DFT results

cubic Si (space group Fd$\bar{3}$m, cubic), recoiling Si atom, PKA coordinated by 4 Si, 144-atom supercell, 0 K, recoil direction [0.03 -1 0.37], 43° from the direction to a bonded neighbor, impact parameter 1.2 Å with the Si atom 4.3 Å ahead, single trajectory, PKA energy 15.7 eV by HSE06 on r2SCAN geometries (remark: not checked against measurements) -> maximum potential energy along the trajectory relative to the perfect crystal 13.96 eV
Si$_{3}$N$_{4}$, recoiling Si atom, β-Si$_{3}$N$_{4}$ prototype, PKA CN = 4 (N), N = 182 atoms, T = 0 K, v$_{0}$ at ≈3° to [11$\bar{2}$0] and 25° to a PKA→neighbor bond, impact parameter b = 0.7 Å for N 1.6 Å downrange, E$_{PKA}$ = 39.1 eV, single run by RPBE on r2SCAN geometries (remark: not checked against measurements) -> maximum potential energy along the trajectory relative to the perfect crystal 31.25 eV
aluminum oxide Al$_{2}$O$_{3}$, recoiling O atom, corundum lattice, 190-atom box at 0 K, 35.7 eV transferred to an atom with 4 bonds to Al, knocking it away from a bond partner roughly 3° off their bond line, 45° from heading straight at a bonded atom, inclined 60° to the c-axis, O atom 4.5 Å ahead lying 1.0 Å off the initial line of flight, single simulation by RPBE on r2SCAN geometries (remark: not checked against measurements) -> maximum potential energy along the trajectory relative to the perfect crystal 25.06 eV